DFT results

With OFR2, we obtain for trigonal SrZrSeO₆ (P312) an average electron effective mass of 0.57 m₀.